Calculations on Nb incorporated on the Zr sublattice (Nb_Zr) in monoclinic zirconium oxide (charge -1, spin 1, about C1 symmetry, nucleus: Zr with 7 O at 2.05 to 2.29 Å, 3.43 Å from the atom with the most spin) with PBEsol on HSE06 geometries (remark: hardly checked against measurements for such a metal; the isotropic part is numerically unsure by about 3 MHz; the isotropic part lacks core polarization) yield a ⁹¹Zr isotropic hyperfine coupling constant of -2.56 MHz.
Calculations on InSb (F-43m) with Ga replacing 3.12% of the In atoms (4.5×10²⁰ cm⁻³) (periodic dopant array, charge state q = 0, cell fixed to the undoped r2SCAN+rVV10 lattice, no SOC) with r2SCAN meta-GGA (remark: not checked against measurements) yield a number of delocalized host-band carriers per dopant atom of 0.00.
With r2SCAN meta-GGA, we obtain for an O atom (bonded to 1 Ga and 2 Zn; 2.86 Å from the defect) at two interstitial H from a split H2 (charge 0; as one H on metal and a hydroxyl; the metals nearest to either H are Zn at 1.7 Å, Zn at 1.8 Å, Ga at 2.3 Å, Zn at 2.5 Å and In at 2.7 Å) in a-In–Ga–Zn–O with cation ratio In:Ga:Zn = 1:3:6 (remark: such values missed their lab check; a learned potential made the glass) a ¹⁷O quadrupolar coupling constant C_Q of 5.05 MHz and an EFG asymmetry parameter η of 0.67.
Calculations on the H2O* + I* → HI* + OH* step on the (110) surface of CoSi2 with mixed Co/Si termination with harmonic transition-state theory on rev-vdW-DF2 (remark: this method missed its lab check on barriers) yield a base-10 logarithm of the per-site forward rate constant in s⁻¹ at 200 °C and unit coverages of 6.8, a base-10 logarithm of the per-site forward rate constant in s⁻¹ at 300 °C and unit coverages of 7.6, a base-10 logarithm of the per-site forward rate constant in s⁻¹ at 400 °C and unit coverages of 8.2 and a log10 of the site-normalized backward rate constant in s⁻¹ at unit coverages, 300 °C of 11.1.
Calculations on the Mo(C6H6)2 → SiH4 → H2 thermal ALD cycle for MoSi2 on Si-terminated hex-MoSi2(10-11) (doses: 10 Pa for 2 s then 100 Pa for 10 s then 100 Pa for 10 s, with 5 s purges) with a mean-field microkinetic model on optB88-vdW//rev-vdW-DF2 (worse than guessing on published processes) (remark: this model missed its lab check; the model has no sink for the precursor's carbon, so any that stays limits growth; no growth of MoSi2, with solid SiC favoured; that may be false, as this functional puts deposition too far uphill; the lack of growth may be false, as a ligand can't leave in the model) yield a net Mo loading per cycle at T = 200 °C of 0.00 atoms/nm² and a net Si loading per cycle at T = 200 °C of 0.00 atoms/nm².
Calculations on the reaction HBr(g) → Br(surface) + 1/2 H2(g) on initially bare Ru(10-10), after adsorbing 4.4 Br per nm² (0.92 nm² cell) with rev-vdW-DF2//r²SCAN+rVV10 (remark: r2SCAN+rVV10 missed its lab check; r2SCAN+rVV10's magnetism here may be an artefact) yield a mean energy change of the reaction on going from zero to this coverage of -2.10 eV.
With r²SCAN ΔSCF, we obtain for an O atom (of a hydroxyl; neighbours Zn at 1.88 Å (which has 4 O), In at 2.11 Å (6 O); H at 0.980 Å; 0.98 Å from the defect) at interstitial H (charge -1; as a hydroxyl; nearest metals Zn at 2.3 Å, Ga at 2.5 Å, In at 2.7 Å, In at 3.0 Å and Ga at 3.1 Å) in amorphous In-Ga-Zn oxide (In:Ga:Zn = 2:3:1) (remark: a learned potential made the glass; it may ionize in a larger cell; metals trap two of the electrons, and in HSE06 such forms are almost never as stable as charge +1; includes a lasting rearrangement of the glass; without the cell's charged background, about 0.2 eV higher per unit of positive charge) a XPS chemical shift ΔEb of the O 1s level relative to its mean in the defect-free film of 0.70 eV.
Calculations on the first transition state in the aqueous cleavage of the Si-O bond of SiF3-OTi(OH)3 (a cluster model of a silicate of Ti) by HF with H3O⁺ (3 further explicit waters, etchant at 1 mol/L, its parts already together, associative path; at this point: Si-F forms and 2 H transfers) with ωB97M-V/SMD//B3LYP-D4 yield a Si-O Wiberg bond order (bond to the leaving group) of 0.79, an intrinsic atomic orbital (IAO) charge on the Si center of 2.07 e, a q_IAO(leaving O) of -0.87 e and a Wiberg bond order of the Si–F bond being formed of 0.20.
Calculations on interstitial H near the HfO2/Ge(001) interface (2.3 Å deep on the Ge side of interface 2, lower Ge(001)/HfO2, 2 Ge bonds at q = +1, 1 Ge bonds at q = -1) with HSE06 hybrid DFT (remark: one site in one model; one charge is only metastable; its depth differs with its charge; this method missed its lab check) yield a (+1/-1) charge transition level above the Ge VBM of -0.26 eV, an E_CBM(Ge) − ε(+1/-1) of 0.92 eV, a trap energy ET − EV for the +1/-1 transition, with respect to the a-HfO2 valence band of 1.56 eV, an energy from the +1/-1 transition level up to the amorphous HfO2 CBM of 3.99 eV, a (0/-1) charge transition level above the Ge VBM of -0.93 eV and an E_CBM(Ge) − ε(0/-1) of 1.60 eV.
With HSE06 hybrid DFT, we obtain for interstitial Fe (Fe_i) in m-hafnium dioxide (M_tot = 3 μ_B at q = +3, M_tot = 4 μ_B at q = +2) (remark: a lower electronic state was found; such values missed their lab check) a relaxation energy in charge state +3, from the equilibrium geometry of charge state +2 of 1.31 eV, a Huang–Rhys S of the final charge state +3 after a vertical transition at the geometry of charge state +2 of 25, an effective harmonic phonon energy of the q = +3 potential energy curve in the +3/+2 configuration coordinate diagram of 48 meV, a relaxation energy in charge state +2, from the equilibrium geometry of charge state +3 of 1.41 eV, a Huang–Rhys S of the final charge state +2 after a vertical transition at the geometry of charge state +3 of 29 and an effective harmonic phonon energy of the q = +2 potential energy curve in the +3/+2 configuration coordinate diagram of 44 meV.
With ωB97X-D3(BJ), we obtain for the gas-phase adduct of Ta(CH3O)I4 with CH3OH preceding protonolysis to Ta(CH3O)2I3 and HI (S = 0) an entropy relative to the separated reactants at 298 K and 1 bar of -161.2 J/(mol K) and a sum of Hirshfeld charges on the atoms of the first reactant of -0.20 e.
Calculations on a single Mn adatom on Mg(0001) with RPBE (remark: the same calculation in r2SCAN+rVV10 missed its lab check on barriers) yield a lowest hopping diffusion barrier of 0.011 eV.
With r2SCAN meta-GGA, we obtain for Nb diffusing by the vacancy mechanism in TiSi (titanium monosilicide) (space group Pnma) (Ti-site substitution plus Ti vacancy, b < c < a cell convention) (remark: not checked against measurements; activation energies built on it missed their lab check) a migration barrier Em (∥ [010]) of 3.91 eV, an Em (3D), upper bound of 4.39 eV and a highest transition-state energy among the impurity hops, referenced to the ground-state impurity–vacancy complex of 3.91 eV.
Calculations on the fragmentation of an isolated Cr(C2H4)(CO)4 molecule into Cr(CO)4⁻ and C2H4 upon electron attachment with B2GP-PLYP-D3(BJ)//ωB97X-D3(BJ) (remark: not checked against measurements; spin-contaminated) yield a 0 K thermochemical threshold energy of -0.15 eV.
Calculations on Er incorporated on the Al sublattice (Er_Al) in ScAl7N8 (space group Cm) (ordered compound, not a random alloy, Wyckoff site 2a, 4 × N at d_avg = 1.91 Å) with DD-RSH-CAM (remark: a charge may not be stable; 4f levels left out) yield an acceptor ionization energy (0/-) of 5.97 eV and a (0/-) level's depth below the conduction band minimum of 0.03 eV.
Calculations on interstitial Cu (Cu_i) in α-gallia (space group R-3c) (charge state +1, free-carrier scattering neglected, defect concentration 1 × 10²⁰ cm⁻³) with HSE06 (partly with r²SCAN force constants) + T-matrix and Boltzmann transport (remark: the same calculation in r2SCAN missed its lab check on dopants that give free carriers; the defect's scattering is probably a little low; rough, as an atom is too loosely held to be harmonic) yield a κ_lat perpendicular to c at 300 K of 11.7 W/(m·K) and a lattice thermal conductivity along the c axis at 300 K of 13.0 W/(m·K).